DFT results

KO3I(100) surface in P21/m, d_slab = 8.3 Å
functional: SCAN
remark: doubtful: it includes the strain energy of another functional's geometry
surface formation energy: 0.31 J m⁻²

BaAgBiTe3 in P21/m, (010) surface, 6.8 Å film
functional: r²SCAN+rVV10
surface formation energy: 0.60 J m⁻²

Ti2Te in C2/m, (001) surface, 9.4 Å film
functional: DFT-PBEsol
surface formation energy: 0.62 J m⁻²

Ga2PtZr(001) surface in Pnma, d_slab = 9.8 Å
functional: r²SCAN+SOC
remark: doubtful: it includes the strain energy of another functional's geometry
surface formation energy: 1.89 J m⁻²